Simulation summary

At the DFT-r2SCAN level, LuNiH3 in Cmcm (remark: the magnetic order is undecided) shows a maximum magnetic moment on an individual atom of 0.59 Bohr magnetons, a μ_0M_s of 0.20 T, an absolute value of the spin polarization at E_F of 43 % and an E(lowest non-FM order) − E(FM) of 1 meV per magnetic atom.

According to DFT-r2SCAN, CaCoC2H in Amm2 has a maximum magnetic moment on an individual atom of 0.90 Bohr magnetons, a μ_0M_s of 0.00 T, an absolute value of the spin polarization at E_F of 0.0 % and an E(lowest non-FM order) − E(FM) of -4.9 meV per magnetic atom.

At the DFT-r2SCAN level, La2FeAlO6 in R-3 shows a maximum magnetic moment on an individual atom of 3.91 Bohr magnetons, a μ_0M_s of 0.00 T and an E(lowest non-FM order) − E(FM) of -17.4 meV per magnetic atom.

According to DFT-r2SCAN, KPtF3 in Pm-3m has a maximum magnetic moment on an individual atom of 1.04 Bohr magnetons, a μ_0M_s of 0.00 T and an E(lowest non-FM order) − E(FM) of -234 meV per magnetic atom.

At the DFT-r2SCAN level, Li2TcCl6 in R-3 shows a maximum magnetic moment on an individual atom of 2.09 Bohr magnetons, a μ_0M_s of 0.00 T and an E(lowest non-FM order) − E(FM) of -5 meV per magnetic atom.

At the DFT-r2SCAN level, Hf2FePt in Fm-3m (remark: the magnetic order is undecided) shows a maximum magnetic moment on an individual atom of 2.03 Bohr magnetons, a μ_0M_s of 0.00 T, an absolute value of the spin polarization at E_F of 0.0 % and an E(lowest non-FM order) − E(FM) of -0.9 meV per magnetic atom.

At the r²SCAN+U level, Cs2MnO3 in C2/c shows a maximum magnetic moment on an individual atom of 2.65 Bohr magnetons, a μ_0M_s of 0.00 T and an E(lowest non-FM order) − E(FM) of -56.1 meV per magnetic atom.

According to r²SCAN+U, Ba3CoO5 in I4/mcm has a maximum magnetic moment on an individual atom of 2.95 Bohr magnetons, a μ_0M_s of 0.00 T and an E(lowest non-FM order) − E(FM) of -1 meV per magnetic atom.

According to r²SCAN+rVV10, V2OBr2 in P-3m1 has a maximum magnetic moment on an individual atom of 2.09 Bohr magnetons, a μ_0M_s of 0.00 T and an E(lowest non-FM order) − E(FM) of -353 meV per magnetic atom.

According to r²SCAN+U+rVV10, guyanaite (chromium oxyhydroxide) in Pmn21 has a maximum magnetic moment on an individual atom of 2.40 Bohr magnetons, a μ_0M_s of 0.00 T and an E(lowest non-FM order) − E(FM) of -5 meV per magnetic atom.

At the DFT-r2SCAN level, GdMgAlTe4 in I222 shows a maximum magnetic moment on an individual atom of 7.04 Bohr magnetons, a μ_0M_s of 0.00 T and an E(lowest non-FM order) − E(FM) of -2 meV per magnetic atom.

According to r²SCAN+U, iron oxyfluoride in Pmn21 has a maximum magnetic moment on an individual atom of 3.86 Bohr magnetons, a μ_0M_s of 0.00 T and an E(lowest non-FM order) − E(FM) of -227 meV per magnetic atom. When FeOF (P42/mnm) is measured, the ordered moment is 4.8 μB (for Fe, 4.2 K).

At the DFT-r2SCAN level, C14 VBe2 in P63/mmc shows a maximum magnetic moment on an individual atom of 0.71 Bohr magnetons, a μ_0M_s of 0.00 T, an absolute value of the spin polarization at E_F of 0.0 % and an E(lowest non-FM order) − E(FM) of 0.0 meV per magnetic atom.

According to DFT-PBE, MgHfCo4 in F-43m has a maximum magnetic moment on an individual atom of 1.07 Bohr magnetons, a μ_0M_s of 0.54 T, an absolute value of the spin polarization at E_F of 51 % and an E(lowest non-FM order) − E(FM) of 19 meV per magnetic atom.

At the DFT-PBE level, LaMo4P12 in Im-3 shows a maximum magnetic moment on an individual atom of 0.86 Bohr magnetons, a μ_0M_s of 0.00 T, an absolute value of the spin polarization at E_F of 0.0 % and an E(lowest non-FM order) − E(FM) of -8 meV per magnetic atom.

According to r²SCAN+U, NiMnAc2O6 in Fm-3m has a maximum magnetic moment on an individual atom of 2.75 Bohr magnetons and a μ_0M_s of 0.48 T.

According to DFT-r2SCAN, K2Os3O8 in C2/m has a maximum magnetic moment on an individual atom of 0.66 Bohr magnetons and a μ_0M_s of 0.00 T.

At the DFT-PBE level, Sc7Sn in P-6m2 shows a maximum magnetic moment on an individual atom of 0.08 Bohr magnetons, a μ_0M_s of 0.03 T, an absolute value of the spin polarization at E_F of 3 % and an E(lowest non-FM order) − E(FM) of 0.0 meV per magnetic atom.

According to r²SCAN+rVV10, Eu2FeO4 in I4/mmm has a maximum magnetic moment on an individual atom of 6.34 Bohr magnetons, a μ_0M_s of 1.15 T, an absolute value of the spin polarization at E_F of 89 % and an E(lowest non-FM order) − E(FM) of -45 meV per magnetic atom.

According to r²SCAN+U, Ni2Fe3F10 in C2/m has a maximum magnetic moment on an individual atom of 3.47 Bohr magnetons, a μ_0M_s of 0.51 T and an E(lowest non-FM order) − E(FM) of -14 meV per magnetic atom.

At the DFT-r2SCAN level, MgMn2N3 in P3112 shows a maximum magnetic moment on an individual atom of 2.96 Bohr magnetons, a μ_0M_s of 0.00 T and an E(lowest non-FM order) − E(FM) of -24 meV per magnetic atom.

According to DFT-r2SCAN, LaMn4Al8 in I4/mmm has a maximum magnetic moment on an individual atom of 2.96 Bohr magnetons, a μ_0M_s of 0.00 T, an absolute value of the spin polarization at E_F of 0.0 % and an E(lowest non-FM order) − E(FM) of -10 meV per magnetic atom.

At the r²SCAN+rVV10 level, CsOsTeO6 in P2/c shows a maximum magnetic moment on an individual atom of 1.10 Bohr magnetons and a μ_0M_s of 0.00 T.

According to DFT-r2SCAN, W2Ni3As in P63/mmc has a maximum magnetic moment on an individual atom of 0.40 Bohr magnetons, a μ_0M_s of 0.20 T, an absolute value of the spin polarization at E_F of 46 % and an E(lowest non-FM order) − E(FM) of 1 meV per magnetic atom.